Simulation summary

the gas-phase dissociation PtMe3 → PtMe2 + CH3 was studied in CCSD(T)//ωB97X-D3(BJ) (remark: not checked against measurements), where its bond dissociation energy at 0 K equals 1.19 eV.

H migration by the interstitial mechanism in ZrSi2 (Cmcm) (no tunneling, in the slowest direction, along [010]) was studied in r2SCAN + harmonic transition-state theory (remark: not checked against measurements; most of the impurity would be trapped at vacancies, so a measured diffusivity would be lower), where its log10 of the diffusivity in m²/s (100 °C) equals -14.5, its log10 of the diffusivity in m²/s (400 °C) equals -10.6, its log10 of the diffusivity in m²/s (800 °C) equals -8.8, its activation energy of diffusion (Arrhenius slope at 400 °C) equals 0.65 eV and its log10 of the diffusion prefactor D0 in m²/s (400 °C) equals -5.7.

Within CCSD(T)//ωB97X-D3(BJ), gaseous PtO2 (name: platinum dioxide) (remark: a large triples correction) is found to have an adiabatic ionization energy of 12.08 eV.

Within DFT (r2SCAN), H interstitial in 3:1:2 (In:Sn:Zn) amorphous In-Sn-Zn oxide (H attached to both Zn (1.58 Å) and In (1.96 Å), 2.49 Å from the closest O, charge state q = -1) (remark: a learned potential made the glass; this method's wavenumbers just missed their lab check) is found to have a highest harmonic wavenumber of H of 1712 cm-1 and a Bader charge of H of -0.41 e.

A surface Ru atom (bonded to 6 Al and 4 Ru, and to 2 C and Ru of the adsorbate; 0.3 Å above the adsorbate-free surface's top heavy atom) beside reacted RuCp2 (split into C10H9Ru (on Al and Ru) and H (on Ru)) on clean RuAl(110) slab (adsorption density 1.00 nm⁻²) was studied in RPBE ΔSCF on r2SCAN+rVV10 geometries (remark: its lab check passed, but had no case like this; other products may be lower), where its core-level Ru 3d5/2 binding-energy shift (relative to the substrate's own line) equals 0.44 eV.

Within rev-vdW-DF2, the elementary step CF3C(O)O* + * → CF2C(O)O* + F* on Rh(211) (remark: not checked against measurements) is found to have a reaction energy (each species adsorbed separately) of -0.25 eV.

A C atom (bonded to H, 2 C and Hf; one of 5 alike) of intact adsorbed HfCp(NMe2)3 on Ir(111), with a quarter layer of O in fcc hollows (2×2) (coverage 0.98 per nm²) was studied in r2SCAN on r2SCAN+rVV10 geometries, where its Bader charge of C (ground state) equals -0.20 e, its Bader charge of C (with the core hole, counting its charge) equals -1.29 e, its adsorbate's gain of Bader electrons with the core hole (which overstates the charge transfer) equals 0.61 and its range of the initial-state C 1s shifts over the like atoms (highest less lowest) equals 0.17 eV.

Within scalar-relativistic ωB97M-V, an isolated pair of neutral Y and Hf atoms (lowest electronic state found, relative to the separate atoms) (remark: not checked against measurements; lacks spin-orbit coupling, which matters here) is found to have an interaction energy (1.1 Å apart) of 141.1 eV, an interaction energy (1.2 Å apart) of 91.23 eV, an interaction energy (1.3 Å apart) of 59.51 eV, an interaction energy (1.4 Å apart) of 38.75 eV, an interaction energy (1.5 Å apart) of 25.08 eV and an interaction energy (1.6 Å apart) of 15.95 eV.

Within ωB97M-V/SMD//B3LYP-D4, the aqueous cleavage of the Ge-Ge bond of Ge(GeH3)(OH)2-GeH3 (a cluster model of germanium) by water (helped by NH3) (3 further explicit waters, etchant at 1 mol/L, associative path) (remark: this method missed its lab check; in ωB97M-V/SMD it lies below a neighboring minimum, so is no barrier from that side) is found to have a Gibbs energy of the first transition state relative to the separated reactants (Ge-O forms and H transfer, 25 °C) of 54.9 kJ/mol.

Within PBE0-D3(BJ)//ωB97X-D3(BJ), the gas-phase ion-pair formation e⁻ + dmbd → CH3C(CH2)CCH2⁺ + CH3⁻ + e⁻ (parent molecule: 2,3-dimethyl-1,3-butadiene) (remark: not checked against measurements) is found to have a thermochemical threshold energy at 0 K of 11.13 eV.

HfO2 in the tetragonal P42/nmc phase with 25% zirconium substitution on the cation sublattice (relaxed lattice parameters and positions (zero stress), one Hf24Zr8O64 SQS, no configurational averaging) was studied in DFT (PBEsol), where its shortest edge of the pseudocubic cell equals 5.051 Å, its middle edge of the pseudocubic cell equals 5.051 Å and its longest edge of the pseudocubic cell equals 5.170 Å.

A P_Al center in corundum (alumina) (spin magnetic moments of 1 and 0 μB in charge states +1 and 0, respectively) was studied in DD-r2SCAN (remark: one charge is never the lowest (negative U)), where its transition level above valence band (+1/0) equals 5.55 eV and its transition level below conduction band (+1/0) equals 4.60 eV.

the reactant-side complex in the gas-phase protolytic ligand exchange AlF3 + CH3CH(CH3)OH → Al(CH3CH(CH3)O)F2 + HF (singlet state) was studied in ωB97M-V//ωB97X-D3(BJ) (remark: not checked against measurements), where its enthalpy at 298 K relative to the separated reactants equals -153.4 kJ/mol.

Within DFT (PBEsol), the layered Ruddlesden-Popper perovskite Ba2HfO4 (stress-free, space group I4/mmm, the ideal Ruddlesden-Popper cell's axes a ≤ b, single domain at 0 K and fixed strain) (remark: not checked against measurements) is found to have a permittivity between fields of ±1 MV/cm (along b) of 42.2, a polarization induced by 1 MV/cm (along b) of 3.65 μC/cm² and an energy density stored at 1 MV/cm (along b) of 1.81 J/cm³.

Within r2SCAN+rVV10, the reaction Hf-N + NH3 → Hf-NH2 + H-N of one molecule with one Hf-N bond in Hf2Si2O5N2 glass (at one 2.06 Å bond picked for a low transition state, with the attacked Hf bonded to 3 O and 2 N, and the leaving N to 4 Hf at angles of 94°, 103° and 136° to the bond, with the molecule beside it, before it reacts) (remark: a learned potential made the glass) is found to have a Bader charge of the attacked Hf of 2.56 e, a Bader charge of the leaving N of -1.70 e, a Bader charge of the molecule's N of -1.32 e and a Bader charge of the transferred H of 0.44 e.

Within PBEsol on HSE06 geometries, a V_N center in wurtzite gallium nitride (charge +2, spin 1/2, about C3v symmetry, nucleus: Ga with 4 N at 1.93 to 1.98 Å, 3.05 Å from the atom with the most spin, mean of 6 alike) (remark: this charge is never the stable one) is found to have a quadrupole coupling eQVzz/h of ⁶⁹Ga of 12.5 MHz and a net spin on the atom (in its Voronoi cell) of 0.004 electrons.

A C atom (in C6H10; bonded to 3 H and C; one of 2 alike) of reacted 3-hexyne (inserted into a surface Si-Si bond) on (OH + H)/Si(100)-(2×1) (one pair per dimer, all OH on one side of the row) (adsorption density 0.85 nm⁻²) was studied in r2SCAN ΔSCF on r2SCAN+rVV10 geometries (remark: not checked against measurements; other products may be lower), where its core-level C 1s binding-energy shift (relative to C bonded to 3 H and C in gaseous hexyne) equals -1.18 eV, its initial-state part of the C 1s shift (relative to C bonded to 3 H and C in gaseous hexyne) equals 0.23 eV and its final-state (screening) part of the C 1s shift (relative to C bonded to 3 H and C in gaseous hexyne) equals -1.41 eV.

the aqueous cleavage of the Si-O bond of Si(OCH3)2(CH2OC(O)(C(CH3)(=CH2)))-OCH3 by acid hydrolysis with H3O⁺ (3 additional explicit water molecules, 1 M etchant, associative mechanism) was studied in r2SCAN-D4/SMD//B3LYP-D4 (remark: this method missed its lab check; the change with temperature is unreliable; probably too high, as the hydronium must stay beside the bond), where its log10 of the Eyring rate per bond in s⁻¹ (80 °C, 1 mol/L of etchant) equals 1.9 and its log10 of the Eyring rate per bond in s⁻¹ (160 °C, 1 mol/L of etchant) equals 2.1.

the aqueous cleavage of the Ti-N bond of Ti(OH)3-NHTi(OH)3 (a cluster model of the oxidised surface of a nitride of Ti) by HO2⁻ (keeping its O-O bond) (3 further explicit waters, etchant at 1 mol/L, a path on which the metal first binds the new group) was studied in r2SCAN-D4/SMD//B3LYP-D4 (remark: this method missed its lab check; a lower path may exist; the metal has fewer neighbors than in many solids, so may react far more easily than its film; the metal may hold too few waters; ωB97M-V's barriers on metals are below measured ones; forms with a further bridge, which can be much lower, were left out), where its Gibbs energy barrier at 25 °C (largest rise from the reactants or any minimum reached first, even off the path) equals 31.4 kJ/mol and its log10 of the Eyring rate per bond in s⁻¹ (25 °C, 1 mol/L of etchant) equals 7.3.

Within LAK on r2SCAN geometries, an O atom (neighbours Zn at 1.93 Å (which has 3 O), Zn at 2.04 Å (4 O), Zn at 2.07 Å (4 O), Zn at 2.11 Å (4 O); 2.14 Å from the defect) at an O vacancy (charge +1; the missing O was bonded to 4 Zn; nearest metals Zn at 1.8 Å, Zn at 2.2 Å, Zn at 2.2 Å, Zn at 2.5 Å and Zn at 3.3 Å) in a-Ga-Zn-O (cation ratio Ga:Zn = 1:2) (remark: not checked against measurements; a learned potential made the glass; it may ionize in a larger cell; this form is never the stable one in HSE06) is found to have an isotropic ¹⁷O hyperfine coupling of -91.0 MHz, a principal ¹⁷O hyperfine value (smallest in size) of -82.0 MHz, a principal ¹⁷O hyperfine value (middle in size) of -82.0 MHz and a principal ¹⁷O hyperfine value (largest in size) of -109 MHz.

An In atom (bonded to 6 O; 3.57 Å from the defect) at interstitial H (charge -1; as H on metal; nearest metals In at 1.9 Å, In at 2.0 Å, Ga at 3.0 Å, In at 3.1 Å and In at 3.4 Å) in amorphous In-Ga oxide (In:Ga = 3:1) was studied in DFT (r2SCAN) (remark: such values missed their lab check, which had only other elements; a learned potential made the glass; usually not the lowest form at this charge; includes a lasting rearrangement of the glass), where its quadrupole coupling C_Q of ¹¹⁵In equals -255 MHz and its field-gradient asymmetry η equals 0.41.

wurtzite Al0.67Sc0.33N with Mg on 8.33% of the cation sites and Ti on 8.33% of the cation sites (stress-free, one quasi-random Al24Sc16Ti4Mg4N48 cell, single domain) was studied in r2SCAN+rVV10 (remark: this method missed its lab check; functionals disagree widely), where its piezoelectric constant d33,f of a clamped film (along c) equals 22.84 pm/V.

Within r2SCAN+rVV10, monoclinic (P21/c) Hf0.5Zr0.5O2 with Zn on 3.12% of the cation sites and compensating vacancies on 1.56% of the O sites (clamped to the polar phase's (001) plane at 0% biaxial strain, in its own lowest orientation, one quasi-random Zr16Hf15ZnO63 cell) (remark: not checked against measurements) is found to have a shortest edge of the pseudocubic cell of 5.038 Å, a middle edge of the pseudocubic cell of 5.243 Å and a longest edge of the pseudocubic cell of 5.269 Å.

ZrI4 (C2/c) was studied in RPBE//rev-vdW-DF2 (remark: has imaginary modes; on a k-mesh that can miss the band edges), where its computed band gap equals 1.76 eV.

gaseous Re(OH) (name: hydroxorhenium) was studied in ωB97M-V//ωB97X-D3(BJ) (remark: not checked against measurements), where its vertical ionization energy equals 8.00 eV, its adiabatic ionization energy equals 7.94 eV, its vertical electron affinity equals 0.49 eV, its adiabatic electron affinity equals 0.70 eV and its anion vertical detachment energy equals 1.04 eV.

Within rev-vdW-DF2, H2(ad) on a Ru(0001) slab preloaded with 1.3 C5H4Et groups per nm² (in-plane cell area 1.59 nm²) (remark: this method missed its lab check on clean surfaces; an adsorbed state may be short-lived) is found to have an adsorption energy (negative if bound) of -0.49 eV.

An S atom (in a molecule with no bond to the surface; bonded to H and C; accepting 2 H bonds from O) of intact adsorbed BuSH on a-SiO2 functionalized with OH at 4.1 groups/nm² (adsorption density 0.69 nm⁻²) was studied in r2SCAN ΔSCF on r2SCAN+rVV10 geometries (remark: its lab check passed, but had no case like this; one small patch, and a learned potential made the glass; the surface is metastable, as it has a lower form), where its core-level S 2p3/2 binding energy (from the vacuum level of the adsorbate-free surface, calibrated to one measured line) equals 169.57 eV.

Within DFT (r2SCAN), non-polar orthorhombic (Pbcn) HfO2 with Al on 12.5% of the cation sites and compensating vacancies on 3.12% of the O sites, with the dopants filling adjacent cation planes in turn, normal to the polar phase's a axis (fully relaxed Hf28Al4O62 supercell) (remark: not checked against measurements) is found to have an energy relative to the polar Pca21 phase of -6.9 meV per formula unit.

a wurtzite AlN (10-10) slab model (space group P63mc, 6 cation layers, no substrate) (both in-plane lattice parameters strained by +2%, bare faces) was studied in r2SCAN+rVV10 (remark: not checked against measurements), where its spacing between cation layers 1 and 2 (counted from the surface, mean of both faces) equals 2.571 Å, its spacing between cation layers 2 and 3 (counted from the surface, mean of both faces) equals 2.624 Å and its spacing between cation layers 3 and 4 (counted from the surface, mean of both faces) equals 2.647 Å.

Co substituting for Si at the coincidence interface of B20 CoSi(001) with Ru(0001) (1 antisite per 0.96 nm², 5:15 surface-cell coincidence, twist 11.6°, Ru strain 2.5% and -1.4%) was studied in DFT (PBEsol) (remark: not checked against measurements; an idealized interface, with no sites tried inside the Ru; the interface was relaxed in a higher electronic state), where its segregation energy from a substitutional site in bulk CoSi (negative if bound) (most stable site) equals -0.52 eV.

Within rev-vdW-DF2, N absorbed interstitially just under the Si-terminated (112) surface of MoSi2 (tetragonal) (least strongly bound atom of the N adlayer (4.8 nm⁻², 4 per cell), lowest-energy site at a depth of 2.15 to 4.3 Å, other adatoms remaining on the surface) (remark: this method missed its lab check on pure metals) is found to have an energy relative to N on the surface of 2.64 eV.

a parallel bilayer of MoS2 midway between AbA BcB and AbA CaC stacking (at -2% biaxial strain, sites lettered from the bottom, anions in capitals) was studied in rev-vdW-DF2 (remark: not checked against measurements; sensitive to the choice of valence shells), where its energy relative to AbA BcB stacking equals 14.89 meV per unit cell and its interlayer spacing between the facing atomic planes equals 3.168 Å.